First-principles data

Formula	Symmetry	Method	ΔHf [eV per atom]
RuFeCoGa	P4̄2m, tetragonal	r²SCAN	-0.24
Ni₁₂AlP₃	P4/mmm, tetragonal	GGA-PBEsol	-0.39